First-principles data

Within r²SCAN, a (0001)-oriented Cu3Sn surface (P63/mmc) (8.4-Å-thick slab) is found to have a mean distance to the closest neighbouring atom of 2.600 Å, a height difference between the highest and lowest nuclei in the film of 6.697 Å and a shortest interatomic distance d_min of 2.554 Å. Within GGA-PBEsol, a thin film exposing the (110) face of CaTe (thickness of about 9 Å, with substitution of the outermost Ca by Zn) is found to have a mean distance to the closest neighbouring atom of 2.816 Å, an out-of-plane distance between the outermost atoms of 6.823 Å and a nearest-neighbour separation between a substitutional atom and the host film of 2.664 Å. Within GGA-PBEsol, a (0001)-oriented hexagonal Na3Bi surface (P63/mmc) (4.8-Å-thick slab) is found to have a mean distance to the closest neighbouring atom of 3.102 Å, a height difference between the highest and lowest nuclei in the film of 3.081 Å and a shortest interatomic distance d_min of 3.081 Å. The (11-20) surface of MoRu (P-6m2) (4.1 Å film) was studied in GGA-PBEsol, where its mean distance to the closest neighbouring atom equals 2.516 Å, its height difference between the highest and lowest nuclei in the film equals 2.509 Å and its shortest interatomic distance d_min equals 2.483 Å. a (0001)-oriented hexagonal NbSi2 surface (6.6-Å-thick slab) was studied in GGA-PBE, where its mean distance to the closest neighbouring atom equals 2.594 Å, its height difference between the highest and lowest nuclei in the film equals 4.483 Å and its shortest interatomic distance d_min equals 2.570 Å. a (010)-oriented orthorhombic BaCl2 surface (7.0-Å-thick slab) was studied in GGA-PBEsol, where its mean distance to the closest neighbouring atom equals 2.990 Å, its height difference between the highest and lowest nuclei in the film equals 6.313 Å and its shortest interatomic distance d_min equals 2.943 Å. a (100)-oriented ordered Ga0.8Al0.2P surface (Imm2) (7.8-Å-thick slab) was studied in GGA-PBE, where its mean distance to the closest neighbouring atom equals 2.354 Å, its height difference between the highest and lowest nuclei in the film equals 6.280 Å and its shortest interatomic distance d_min equals 2.340 Å. Within GGA-PBEsol, a (100)-oriented CoFe surface (Cmmm) (5.6-Å-thick slab) is found to have a mean distance to the closest neighbouring atom of 2.335 Å, a height difference between the highest and lowest nuclei in the film of 4.134 Å and a shortest interatomic distance d_min of 2.324 Å. Within r²SCAN, the (110) surface of Pb2MgSeTe2 (I4mm) (12.6 Å film) is found to have a mean distance to the closest neighbouring atom of 2.864 Å, a height difference between the highest and lowest nuclei in the film of 9.808 Å and a shortest interatomic distance d_min of 2.655 Å. Within GGA-PBEsol, a (110) film of PbSnTe2 (about 10 Å thick ({100} on the underlying cubic axes), with Cd for the outermost Sn) is found to have a mean distance to the closest neighbouring atom of 3.082 Å, an out-of-plane distance between the outermost atoms of 6.446 Å and a nearest-neighbour separation between a substitutional atom and the host film of 2.911 Å. Within GGA-PBE, a (100)-oriented ordered Ga0.6Al0.4As surface (Imm2) (6.1-Å-thick slab) is found to have a mean distance to the closest neighbouring atom of 2.478 Å, a height difference between the highest and lowest nuclei in the film of 4.561 Å and a shortest interatomic distance d_min of 2.454 Å. Within GGA-PBEsol, a (0001)-oriented 4H-Au surface (4.8-Å-thick slab) is found to have a mean distance to the closest neighbouring atom of 2.866 Å, a height difference between the highest and lowest nuclei in the film of 2.498 Å and a shortest interatomic distance d_min of 2.866 Å. Within GGA-PBEsol, a (110)-oriented Heusler VMn2Al surface (8.1-Å-thick slab) (remark: doubtful) is found to have a mean distance to the closest neighbouring atom of 2.435 Å, a height difference between the highest and lowest nuclei in the film of 6.466 Å and a shortest interatomic distance d_min of 2.365 Å. Within GGA-PBEsol, a (100)-oriented In2GaAs3 surface (I-4m2) (8.4-Å-thick slab) is found to have a mean distance to the closest neighbouring atom of 2.542 Å, a height difference between the highest and lowest nuclei in the film of 6.926 Å and a shortest interatomic distance d_min of 2.446 Å. a (11-20)-oriented ordered Hf0.5Zr0.5 surface (P-6m2) (4.8-Å-thick slab) was studied in GGA-PBEsol, where its mean distance to the closest neighbouring atom equals 2.938 Å, its height difference between the highest and lowest nuclei in the film equals 3.010 Å and its shortest interatomic distance d_min equals 2.907 Å. A two-dimensional crystal of ordered In0.5Ga0.5Se (P3m1) (layer number N = 1) was studied in PBE+D3(BJ), where its mean distance to the closest neighbouring atom equals 2.572 Å, its out-of-plane distance between the outermost atoms equals 5.126 Å and its a-axis lattice constant equals 3.892 Å. Within GGA-PBE, a (100)-oriented ordered RuP0.5Sb0.5 surface (Pmn21) (9.4-Å-thick slab) is found to have a mean distance to the closest neighbouring atom of 2.403 Å, a height difference between the highest and lowest nuclei in the film of 8.612 Å and a shortest interatomic distance d_min of 2.237 Å. a (100)-oriented rutile RuO2 surface (6.7-Å-thick slab) was studied in GGA-PBEsol, where its mean distance to the closest neighbouring atom equals 1.907 Å, its height difference between the highest and lowest nuclei in the film equals 6.366 Å and its shortest interatomic distance d_min equals 1.893 Å. a (010)-oriented FeB-type LaSi surface (Pnma) (4.0-Å-thick slab) was studied in GGA-PBEsol, where its mean distance to the closest neighbouring atom equals 2.675 Å, its height difference between the highest and lowest nuclei in the film equals 2.131 Å and its shortest interatomic distance d_min equals 2.363 Å. a (010)-oriented HfTiC surface (Cmmm) (15.3-Å-thick slab) was studied in r²SCAN, where its mean distance to the closest neighbouring atom equals 2.170 Å, its height difference between the highest and lowest nuclei in the film equals 14.36 Å and its shortest interatomic distance d_min equals 2.129 Å. A (110) film of GaAlN2 (about 10 Å thick ({100} on the underlying cubic axes), with In for the outermost Al) was studied in GGA-PBEsol, where its mean distance to the closest neighbouring atom equals 2.042 Å, its out-of-plane distance between the outermost atoms equals 9.348 Å and its nearest-neighbour separation between a substitutional atom and the host film equals 2.077 Å. a (110)-oriented Hf2TiC3 surface (I4/mmm) (4.5-Å-thick slab) was studied in r²SCAN, where its mean distance to the closest neighbouring atom equals 2.151 Å, its height difference between the highest and lowest nuclei in the film equals 2.223 Å and its shortest interatomic distance d_min equals 2.018 Å. a (0001)-oriented BaPb3 surface (R-3m) (14.3-Å-thick slab) was studied in GGA-PBEsol, where its mean distance to the closest neighbouring atom equals 3.365 Å, its height difference between the highest and lowest nuclei in the film equals 11.24 Å and its shortest interatomic distance d_min equals 3.211 Å. A two-dimensional crystal of α-GeSe (layer count 2) was studied in rev-vdW-DF2, where its mean distance to the closest neighbouring atom equals 2.554 Å, its out-of-plane distance between the outermost atoms equals 8.122 Å and its mean layer spacing equals 5.547 Å.